Calculations on zinc-blende GaAs (temperature: 300, bands: hse06, carriers: electrons, doping: 18) with AMSET (r2SCAN's bands fitted to HSE06's, without spin-orbit coupling) yield a thermoelectric power at 300 K for an n-type carrier density of 10¹⁸/cm³ (AMSET) of -168 μV/K, an AMSET power factor at 300 K and optimal electron doping of 13.6 μW/(cm K²), an n-type PF_max at 300 K (AMSET, best axis) of 13.6 μW/(cm K²), a best-to-worst-axis S²σ ratio at 300 K from AMSET, at the electron concentration that maximizes the best-axis S²σ of 1.0 and a peak n-type ZT at 300 K with an assumed lattice thermal conductivity of 0.32.